Calculated properties

| formula | space group | system | method | remark | result |
|---|---|---|---|---|---|
| triclinic Mg4 O8 Sn1 Ti1 | P-1 | -1% biaxial strain parallel to (001) | GGA-PBEsol | - | calculated band gap 2.58 eV |
| orthorhombic Ga5 N6 Sc1 | Pmm2 | - | r²SCAN | - | electron effective mass 0.23 m₀ |
| trigonal Pt3 S3 Se2 Te1 | P3m1 | -3% biaxial strain parallel to (0001) | DFT-LDA | - | average DOS within approximately ±0.2 eV of the Fermi level 0.163 states/eV per atom |
| tetragonal Cu1 P1 Pd5 | P4/mmm | - | RPA@PBEsol | doubtful: it includes the strain energy of another functional's geometry | formation energy -0.32 eV per atom |
| orthorhombic As1 Cu2 K4 Sb1 | Amm2 | -2% axial strain in the [100] direction | mTASK | - | calculated direct gap E_g,dir 2.181 eV |
| Cu2ZnO4 | I41/a | +1.2% biaxial strain in the (001) plane | PET-MAD-S 1.6 (machine-learned potential) | - | strain-induced change in total energy 2.453 meV per atom; mean in-plane stress (negative in compression) 3.307 GPa |
| MnAlPb | P4/nmm | - | DFT-LDA | - | average DOS within approximately ±0.2 eV of the Fermi level 0.736 states/eV per atom; spin polarisation of the electronic states near the Fermi level -64.12 %; maximum spin magnetic moment on a single atom 1.647 Bohr magnetons |
| cubic Co1 Cu4 Nb1 | F-43m | -1.5% biaxial strain parallel to (001) | DFT-LDA | doubtful: the average over energy may be far from the value at the Fermi level itself, and can even change the other way | average DOS within approximately ±0.2 eV of the Fermi level 0.400 states/eV per atom |
| trigonal Ag1 Cu5 Ru2 | P3m1 | - | HSE | doubtful: it includes the strain energy of another functional's geometry | formation energy 0.26 eV per atom |
| cubic Al1 Cu1 Ga1 Pt1 | F-43m | - | r²SCAN | - | volumetric mass density 10.66 g/cm³; average nearest-neighbor distance 2.620 angstrom; unit-cell edge length a 6.050 angstrom; ⟨d_NN⟩ (Pt site, 8-fold coordination) 2.620 angstrom |
| cubic Cu3 Ti1 | Pm-3m | - | HISS | doubtful | lowest Γ-point phonon frequency excluding acoustic modes (imaginary reported as negative) 103.5 cm-1 |
| monoclinic In1 Te1 Tl1 | C2/m | - | OFR2 | - | average DOS within approximately ±0.2 eV of the Fermi level 0.116 states/eV per atom |
| hexagonal Cu6 In1 Sn1 | P-6m2 | - | r²SCAN | - | average DOS within approximately ±0.2 eV of the Fermi level 0.295 states/eV per atom |
| tetragonal Al2 B2 Mn1 | P4/mbm | - | SevenNet-0 (machine-learned potential) | - | polycrystalline shear modulus in the Voigt-Reuss-Hill approximation 73.86 GPa; VRH-averaged elastic modulus E 197.5 GPa; single-crystal elastic constant C11 352.4 GPa; single-crystal elastic constant C12 201.7 GPa; single-crystal elastic constant C13 105.1 GPa; single-crystal elastic constant C33 312.4 GPa |
| tetragonal Hf1 Pd1 | P4/nmm | -1.5% biaxial strain parallel to (110) | r²SCAN | - | calculated band gap 0.00 eV |
| NdCuCoP2 | I-4m2 | - | GGA-PBEsol | - | reflectivity R(λ = 589 nm) 50.74 %; n at 589 nm 2.664; k (589 nm) 2.865; n at 193 nm 2.059; k (193 nm) 2.259 |
| Hf2TiSSe5 | P3m1 | +0.5% biaxial strain in the (0001) plane | HSE06+D3 | - | lattice strain Δd/d_0 of the (0001) planes -0.166 % |
| rhombohedral Al5 As3 In3 Sb5 | R3m | cell parameters taken from Ga₃Al₅As₃Sb₅ | r²SCAN | - | calculated band gap 0.33 eV |
| Ag7Ga | Fmmm | - | r²SCAN | - | average DOS within approximately ±0.2 eV of the Fermi level 0.271 states/eV per atom |
| C3H5NSe2 | P-1 | on the lattice of C3H5NS2 | OFR2 | - | calculated band gap 2.17 eV |
| tetragonal bismuth oxyselenide (Bi₂O₂Se) | I4/mmm | [001]–[100] shear strain: +2.25% | vdW-DF2 | - | strain-induced change in total energy 0.089 meV per atom; shearing stress 0.051 GPa |
| tetragonal Ge1 O4 Ti1 | I-4 | +0.75% biaxial strain parallel to (001) | GGA-PBEsol | - | calculated direct gap E_g,dir 4.448 eV |
| tetragonal Br1 Cl5 Cs2 Mn1 | I4mm | 120° magnetic spiral | GGA-PBEsol | - | total magnetic moment per atom 0.00 μ_B/atom |
| hexagonal Cs1 P1 Zn1 | P-6m2 | -1.6% axial strain in the [1-100] direction | r²SCAN | doubtful | orientationally averaged effective hole mass (harmonic average) 0.277 m₀ |